Computed values

Crystal  Space group  System  Method  Remark  Result  experiment
ordered GaAs0.2Sb0.8  Imm2  (100) facet, t_film = 8.7 Å  GGA-PBE  -  valence band maximum below the vacuum level 4.60 eV  -
cubic NiP2  Pa-3  -  r²SCAN  doubtful: it includes the strain energy of another functional's geometry  E_f -0.42 eV/atom  NiP2 (C2/c): formation enthalpy -129.3 kJ/mol (298 K, relative to white phosphorus)
Hf1 O6 Sr2 Ti1  I4/m  N_O center (4-fold site), 1 out of 24  GGA-PBE  -  substitution energy E_sub 5.28 eV  -
ordered CdSe0.5Te0.5  P3m1  (11-20) facet, t_film = 9.1 Å  HSE  -  calculated band gap 2.23 eV  -
N1 O1 Ta1  C2/m  (001) facet, t_film = 6.4 Å  GGA-PBEsol  -  valence band maximum below the vacuum level 6.06 eV  -
Sn2GeSi5C4  Pm  -  rSCAN  doubtful: it includes the strain energy of another functional's geometry  ΔH_mix relative to Ge3Si5C4 (Pm) and Sn3Si5C4 (Pm) 57.36 meV atom⁻¹  -
S6 Se1 Sn4 Te1  Pm  -  PET-OMAD-S (machine-learned potential)  doubtful: it includes the strain energy of another functional's geometry  ΔH_mix relative to Sn2S3Se (Pmc21) and Sn2S3Te (Pmc21) 0.277 meV atom⁻¹  -
Ge1 Pd1 Pt1 Si1  Pmn21  Ga_Ge center, dopant: Ga, 12.5%  LAK  -  near-Fermi-level density of states (DOS, window half-width ≈ 0.4 eV) 0.251 states/eV per atom  -
C3 Ge1 Si3 Sn1  P3m1  (11-20) facet, t_film = 5.0 Å  r²SCAN  doubtful  near-Fermi-level density of states (DOS, window half-width ≈ 0.2 eV) 0.262 states/eV per atom  -
MgZnBr4  C2/m  sheet, 1 layer  PET-OMAD-S+D3(BJ) (machine-learned potential)  -  energy of cleavage 0.32 J m-2  -
Be1 O2 Zn1  I-42d  (110) facet, t_film = 4.6 Å  MACE-MPA-0 (machine-learned potential)  -  E_surf 1.19 J m-2  -
ordered Hf0.5Zr0.5S2  I-4m2  (100) facet, t_film = 7.6 Å  MACE-MPA-0 (machine-learned potential)  -  E_surf 0.33 J m-2  -
Nb1 W2  Fmmm  (010) facet, t_film = 11.4 Å  PBE+SOC  -  work function 4.67 eV  -
Pt4 S1 Se3 Te4  P3m1  Se_Pt⁰ center (site 1 of 4), 36-atom cell, chemical potentials of the pure elements  PET-MAD-S 1.6 (machine-learned potential)  doubtful: it includes the strain energy of another functional's geometry  defect formation energy 2.13 eV  -
WHfS2Te2  P3m1  Sb substituting for Te (next to 3 W), 1 in 8  rVV10  -  substitution energy E_sub 0.82 eV  -
ordered Sc0.8In0.2N  I4/mmm  (110) facet, t_film = 4.5 Å  PET-OMAD-S (machine-learned potential)  -  E_surf 1.18 J m-2  -
Al2 C1 N1 Ti4  P-3m1  (10-10) facet, t_film = 13.1 Å  GGA-PBEsol  doubtful: it includes the strain energy of another functional's geometry  E_surf 2.96 J m-2  -
In  P63/mmc  (0001) surface, 5.5 Å film  PBEsol+D3(BJ)  -  E_surf 0.75 J m-2  In (phase not stated): mean surface energy 0.674 J/m² (high temperature, printed temperature unit doubtful)
ordered Sn0.5Si0.5O2  Cmmm  V_Si⁰ center, 24-atom cell, chemical potentials of the pure elements  MACE-MPA-0 (machine-learned potential)  -  defect formation energy 12.88 eV  -
SnGeSeS  Pm  -  r2SCAN+rVV10  -  VRH shear modulus G 20.84 GPa; polycrystalline Young's modulus (Hill) 51.06 GPa; ν_H 0.225  -
Mo3 Se1 Te7 W1  P3m1  P_Te center (site 5 of 7), 1 out of 28  rVV10  -  substitution energy E_sub 0.17 eV  -
Br1 Cl2 Na3  I4/mmm  V_Cl⁰ center, 30 atoms per supercell  GGA-PBEsol  -  net spin magnetic moment per cell 1.001 μB; maximum local spin moment 0.017 μB  -
Li4AgCuBi2  R3m  neutral Ag-on-Cu antisite, 32-atom cell, from the pure elements  GGA-PBE  -  defect formation energy -0.27 eV  -
defect chalcopyrite ZnGa2Te4  -  In_Ga center (site 1 of 2), 1 out of 10  DFT-LDA  doubtful: it includes the strain energy of another functional's geometry  substitution energy E_sub 0.14 eV  -
O2 Si1  P1  F_O center (site 1 of 8), 1 out of 16  GGA-PBE  -  substitution energy E_sub 2.74 eV  -
orthorhombic NiGe  Pnma  (100) facet, t_film = 10.7 Å  DFT-LDA  -  work function 4.66 eV  -
As1 Be1 Li1  P4/nmm  (100) facet, t_film = 3.7 Å  MACE-MPA-0 (machine-learned potential)  -  E_surf 0.61 J m-2  -
Al1 In1 O3  P63/mmc  -  HSE  -  calculated largest eigenvalue gap in the neighborhood of the Fermi level 4.036 eV; calculated ε(lowest unoccupied) − ε(highest occupied) 4.036 eV  -
As2 Cr1 K1 S7  C2  -  PBEsol0  -  calculated band gap 2.78 eV  -
Se1 Te1 W1  -  In_W center in a sheet, 1 out of 12  WC  -  calculated largest eigenvalue gap in the neighborhood of the Fermi level 0.340 eV; calculated ε(lowest unoccupied) − ε(highest occupied) 0.000 eV  -
Cs2 I6 Pb1 Sn1  Pmc21  -  GGA-PBE  -  volume per atom 48.6 Å³/atom  -
Cd1 Ga4 Mg1 O8  R3m  -  GGA-PBEsol  -  volume per atom 10.9 Å³/atom  -